Formula; Space group; Case; Theory; Remark; Result; expt.
PrPd2Al; Pnma; (101) surface plane; RPBE; on (101), next to Pd and Pr; RPBE dissociative adsorption energy of H2S (adjacent fragments) -1.55 eV; -
ZrCuP2; P4/nmm; -; r²SCAN; -; magnetic moment 0.00 μB per atom; -
La4Ru; I41/amd; -; r2SCAN+rVV10, for its lowest face; -; "E_surf 0.79 J/m²; WF 2.80 eV"; -
Pb15CdTe16; Im-3m; -; HSEsol; -; "volumetric mass density 8.28 g/cm^3; energy above the convex hull of competing phases 17 meV atom⁻¹"; -
Co9Si4B2; I-42m; -; r²SCAN; -; "volumetric mass density 7.39 g/cm^3; energy above the convex hull of competing phases -4 meV atom⁻¹; cohesive energy of the solid 5.25 eV atom⁻¹; DOS at the Fermi level 0.28 per eV per atom"; -
Pd2P2O7; C2/c; -; r²SCAN; -; atomic volume 12.7 Å3/atom; -
Ho3GaO6; Cmc21; -; HSE06; 4f levels left out; "calculated minimum direct band gap 5.47 eV; calculated band gap with SOC 5.33 eV"; -
anti-bixbyite tricalcium dinitride; -; -; r2SCAN+rVV10; -; "volumetric mass density 2.68 g/cm^3; energy above the convex hull of competing phases -67 meV atom⁻¹; cohesive energy of the solid 4.25 eV atom⁻¹"; density 2.63 g/cm³ (288 to 298 K)
Ca2Nb2O7; Fd-3m; -; HSE06; -; calculated minimum direct band gap 2.92 eV; -
TlIn26P27; F-43m; -; r2SCAN+rVV10; -; calculated energy band gap 0.97 eV; -
W7Mo24Pt; Fm-3m; -; r²SCAN; -; calculated energy band gap 0.00 eV; -
Dy4GeTe3; Cmmm; -; r2SCAN+rVV10; -; "G-modulus 41 GPa; E 103 GPa"; -
Ca2ZrO4; Pbam; -; r2SCAN+rVV10; -; calculated energy band gap 4.34 eV; -
calcium ferrite-type magnesium aluminium oxide; Pnma; -; r²SCAN; -; "volumetric mass density 3.95 g/cm^3; energy above the convex hull of competing phases 90 meV atom⁻¹; cohesive energy of the solid 6.06 eV atom⁻¹"; "MgAl2O4 (Fd-3m): cohesive energy 6.101 eV per atom; MgAl2O4 (spinel, Fd-3m): density 3.55 g/cm³"
Na2ZnS2; Ibam; -; r2SCAN+rVV10; -; "G-modulus 16 GPa; E 43 GPa"; -
Sr4Ca3CdCo4(PO4)8; P1; -; r2SCAN+U; -; bulk modulus K 86 GPa; -